Q: What does hybrid DFT (HSE06) give for CaNa2SbH (P4/mmm)?
A: The computed least direct gap is 2.13 eV, the density is 3.19 g/cm³ and the energy above competing phases is 18 meV/atom.

Q: What does hybrid DFT (HSE06) give for Cs2AgAuCl6 (I4/mmm)?
A: The computed least direct gap is 1.07 eV.

Experimentally, BaAl2O4 (P63) has a band gap of 5.8 eV (approximate).
Task: estimate the hybrid DFT (HSE06) result for barium aluminate (R3).
Answer: computed least direct gap 5.70 eV

Task: estimate the hybrid DFT (HSE06) result for potassium amide (P21/m).
Answer: computed least direct gap 3.70 eV